Computed values

Hg4Br3Cl3I2 (space group Fmm2) by PET-OMAD-S+D3(BJ) (machine-learned potential) -> highest Γ-point phonon frequency of the simulation cell 246.3 cm-1
TaMo3Au2 (space group No. 38) by rSCAN (remark: doubtful: it includes the strain energy of another functional's geometry) -> mixing enthalpy with respect to Fmmm Ta2Au and Fmmm Mo2Au -41.27 meV per atom
Si (space group Ia-3), at 4 GPa by modified Tersoff (force field) (remark: without LO-TO splitting) -> highest-frequency Γ mode without LO–TO splitting 553 cm-1 [experimental value: Si (diamond, Fd-3m) at ambient pressure: highest zone-centre phonon = 521 cm⁻¹ (Raman scattering)]
WMo2Cr (space group No. 216) by DFT (PBEsol) -> calculated energy gap 0.00 eV
TiCuZnCd (space group No. 47), keeping the TiCuZnAl lattice by HSE06 hybrid DFT (remark: doubtful: it relaxed to a cell whose proportions differ from the given one's by over 8%) -> calculated energy gap 0.00 eV
Ti4Ru (space group I4/m) by r2SCAN meta-GGA -> softest optical mode frequency at q = 0 (negative if unstable) 110.7 cm-1
NiAu2CuSn2 (space group Immm), +2.25% uniaxial strain along [001], other dimensions held by HSE06 hybrid DFT -> softest optical mode frequency at q = 0 (negative if unstable) 44.92 cm-1
TiW (space group Fd-3m), on the lattice of VW by DFT (PBEsol) -> softest optical mode frequency at q = 0 (negative if unstable) 176.0 cm-1
Ag2GeCdCl6 (space group No. 146) by GW (G0W0@r2SCAN) -> calculated energy gap 4.20 eV
Pd3In (space group Pm-3m) by DFT (PBEsol) (remark: without LO-TO splitting) -> highest-frequency Γ mode without LO–TO splitting 205 cm-1
CaIn2P2 (space group R-3m) by DFT (PBEsol) (remark: without LO-TO splitting) -> highest-frequency Γ mode without LO–TO splitting 278 cm-1
TiMoC (space group No. 157) by DFT (PBEsol) -> softest optical mode frequency at q = 0 (negative if unstable) 155.9 cm-1, ab-plane electron-phonon resistivity at 300 K 77.45 micro-ohm cm, phonon-limited resistivity along the c axis at 300 K 140.0 micro-ohm cm, electron-phonon coupling parameter 0.594, electron mean free path at 300 K 2.668 nm
LiAg2SbS4 (space group No. 82) by MS2 -> calculated lowest direct bandgap 1.067 eV
MnCd3O4 (space group No. 47) by AM05 -> net spin moment 0.00 Bohr magnetons per atom
Ag2Al2Se3Te (space group C2), -3% biaxial strain in the (001) plane by r2SCAN meta-GGA (remark: without LO-TO splitting) -> highest-frequency Γ mode without LO–TO splitting 368 cm-1
LaGaF6 (space group No. 225) by DFT (PBEsol) -> GH 30.28 GPa, polycrystalline Young's modulus (Hill) 81.14 GPa, elastic constant C11 208.2 GPa, elastic constant C12 22.35 GPa, elastic constant C44 10.90 GPa